First-principles data

the gas-phase reaction CoCp(CO)2 + Si(CH3)(OSiH3)3 → Co(CH3)(CO)2 + Si(OSiH3)3(cyclo[CHCHCHCHCH]) (second reactant: a molecular model of a methyl; surface modeled: a low-k organosilicate) was studied in PW6B95-D3(BJ)//ωB97X-D3(BJ) (remark: not checked against measurements), where its reaction enthalpy at 298 K equals 217.1 kJ/mol.
The etch step (*Si)GeHCl2 + H2O(g) → *SiH + GeHCl2(OH)(g) (H2O breaking the last Ge-Si back bond) on slab of Si(111) whose top-layer atoms are each capped with one H (lateral cell size: 1.15 nm²) was studied in r2SCAN+rVV10 (remark: its k-points omit Γ, so the gap may be too wide), where its lowest unoccupied level of the slab (after the step, with any gaseous product gone, relative to vacuum) equals -3.62 eV.
Within r2SCAN+rVV10//PBE0-D3(BJ), the gas-phase reaction SiBr2(CH3)2 → SiBr(CH2)(CH3) + HBr (remark: not checked against measurements) is found to have a reaction enthalpy at 298 K of 327.2 kJ/mol.
Within r2SCAN ΔSCF on r2SCAN+rVV10 geometries, a Cl atom (in AlCl2; bonded to Al) of the adsorbed product of the step O-H* + AlCl3 → O-AlCl2* + HCl on (0001) face of wurtzite-structure ZnO after hydroxylation, carrying 5.6 OH bridges per nm² (adsorbed at a surface density of 0.92 × 10¹⁴ per cm²) (remark: its lab check passed, but had no case like this; the slab has an unscreened polarization field; the slab's own field lowers the top's lines by roughly 0.2 eV against the substrate's; the product may have lower forms) is found to have a core-level Cl 2p3/2 binding energy (from the vacuum level of the adsorbate-free surface, calibrated to one measured line) of 202.45 eV.
Within r2SCAN+rVV10, adsorbed C$_2$H$_2$ on TMS-capped α-cristobalite SiO$_2$(101), 2.4 O-TMS/nm² and 2.4 OH/nm² (undissociated, 0.61 molecules/nm²) (remark: one of several forms of this termination; at best metastable, as a reacted form is lower in r2SCAN+rVV10) is found to have a shortest nonbonded distance from adsorbate H to surface O of 2.16 Å, a largest change in C-H bond length on adsorption of 0.007 Å and a largest change in C-C bond length on adsorption of 0.003 Å.
Within LAK on r2SCAN geometries, an In atom (neighbours O at 2.04, 2.16, 2.16 and 2.17 Å; nearest metal Ga at 3.41 Å; 2.03 Å from the defect) at an O vacancy (charge +1; the missing O was bonded to 3 In; nearest metals In at 2.0 Å, In at 2.0 Å, In at 2.4 Å, Ga at 3.2 Å and In at 3.5 Å) in amorphous In-Ga oxide (In:Ga = 1:1) (remark: not checked against measurements; a learned potential made the glass; the isotropic part lacks core polarization; this form is never the stable one in HSE06) is found to have an isotropic ¹¹⁵In hyperfine coupling of 1311 MHz, a principal ¹¹⁵In hyperfine value (smallest in size) of 1273 MHz, a principal ¹¹⁵In hyperfine value (middle in size) of 1280 MHz and a principal ¹¹⁵In hyperfine value (largest in size) of 1379 MHz.
An O atom (bonded to 1 In and 2 Ga at 1.85 to 2.17 Å) in amorphous InGaZnO$_4$ with a low mass density of 5.24 g cm⁻³ (quenched sample no. 5, free of defects) was studied in r2SCAN meta-GGA (remark: such values missed their lab check; a learned potential made the glass), where its quadrupole coupling C_Q of ¹⁷O equals 4.05 MHz and its field-gradient asymmetry η equals 0.82.
Within harmonic transition-state theory on RPBE//rev-vdW-DF2, the elementary step SiClF$_3$* → SiF$_3$* + Cl* at the Co/Si-terminated (100) surface of CoSi (remark: DFT didn't follow the whole path; the reactant is unbound in this method, so this means little) is found to have a log10 of the forward rate constant in s⁻¹ (200 °C) of 6.2, a log10 of the forward rate constant in s⁻¹ (300 °C) of 7.3 and a log10 of the forward rate constant in s⁻¹ (400 °C) of 8.0.
Within LAK on r2SCAN geometries, an O atom (neighbours Zn at 1.99 Å (which has 5 O), In at 2.15 Å (6 O), In at 2.16 Å (5 O); 3.19 Å from the defect) at an O vacancy holding one H (charge 0; as H on metal; the missing O was bonded to 1 In, 1 Ga and 2 Zn; nearest metals In at 2.0 Å, In at 2.0 Å, Zn at 2.1 Å, Ga at 2.6 Å and Zn at 3.3 Å) in amorphous InGaZnO_x (In/Ga/Zn molar ratio 1/1/2) (remark: not checked against measurements; a learned potential made the glass; it may ionize in a larger cell; this form is never the stable one in HSE06) is found to have an isotropic ¹⁷O hyperfine coupling of -45.6 MHz, a principal ¹⁷O hyperfine value (smallest in size) of -38.4 MHz, a principal ¹⁷O hyperfine value (middle in size) of -38.6 MHz and a principal ¹⁷O hyperfine value (largest in size) of -59.7 MHz.
Within ωB97X-D3(BJ), the gas-phase reaction MoH2Cp2 + SiH3OSiOSiH3 → MoH(SiH(OSiH3)2)Cp2 (second reactant: a molecular model of a twofold Si, which is a silylene; surface modeled: silica) is found to have a Mo-H distance (broken bond, in the product) of 3.35 Å, a Mo-H Mayer bond order (broken bond, in the product) of 0.00, a Mo-Si distance (new bond in the product) of 2.46 Å, a Mo-Si Mayer bond order (new bond in the product) of 0.87, a Si-H distance (new bond in the product) of 1.49 Å and a Si-H Mayer bond order (new bond in the product) of 0.94.
H$_2$O* + O* → 2 OH* on the Ru(10$\bar{1}$1) surface was studied in rev-vdW-DF2 (remark: this method missed its lab check), where its activation barrier from the separately adsorbed reactants equals 0.38 eV.
the ligand-exchange reaction [Ag(NH$_2$OH)(H$_2$O)$_3$]⁺ + NH$_2$OH → [Ag(NH$_2$OH)$_2$(H$_2$O)]⁺ + 2 H$_2$O in aqueous solution (ligand, in any protonation state: hydroxylamine) was studied in ωB97M-V/C-PCM//B3LYP-D4 with no outer waters (remark: the same calculation in ωB97M-V/SMD missed its lab check), where its log10 of the binding constant at 25 °C equals 1.6.
gaseous WO(OH)2 (name: dihydroxooxotungsten) was studied in ωB97X-D3(BJ), where its Hirshfeld charge on the W atom equals 0.53 e, its Hirshfeld charge on the lone O on the central W equals -0.34 e and its Hirshfeld charge on each hydroxo ligand equals -0.10 e.
Within r2SCAN+rVV10, B-substituted wurtzite GaN (16.7% cation-site substitution) ((0001) film, biaxial strain ε = -1%, one Ga$_{40}$B$_8$N$_{48}$ quasirandom cell, no domain walls) (remark: functionals disagree widely) is found to have a clamped-ion piezoelectric constant e33 of -0.93 C/m² and an internal-strain part of the piezoelectric constant e33 of 0.89 C/m².
one Sb atom on free-standing monolayer 1H-MoSe2 with two neighbouring empty Se columns was studied in HSE06+rVV10 on r2SCAN+rVV10 geometries (remark: not checked against measurements; leaving the opening costs more), where its barrier to pass through the sheet from where it lands equals 0.89 eV.
Within r2SCAN meta-GGA, the asymmetric 35.4° grain boundary (1 -4 1)/(-11 -4 5) (Σ27) in bcc Ta is found to have a radius of the largest interstitial hole, to the nearest nucleus of 2.10 Å.